Calculated properties

crystal & space group & case & functional & result \\
\hline
Sr₂CuGe₂O₇ & P4̄2₁m, No. 113 & - & SOGGA & magnetic moment per atom 0.1 Bohr magnetons per atom \\
yttrium tantalum niobium oxide Y₂TaNbO₈ & Cm, No. 8 & molybdenum-for-tantalum substitution (Mo_{Ta}), 1 in 4 & r2SCAN+rVV10 & calculated widest gap in the density of states around EF 2.405 eV; calculated energy of the lowest unoccupied state relative to the highest occupied state 0.719 eV \\
Ge₃SiC & Cm, No. 8 & aluminum-for-silicon substitution (Al_{Si}) (next to 1 C), 25% Al & DFT-PBEsol & DOS near EF (about ±0.4 eV) 0.102 states/eV per atom \\
NiCuAl₄ intermetallic & P3̄m1, No. 164 & neutral vacancy on the aluminum sublattice (V_{Al}) (12-fold site), 24-atom cell & DFT-r2SCAN & average outward displacement of the defect's nearest neighbors -0.009 Å; greatest distance moved by any host atom 0.038 Å \\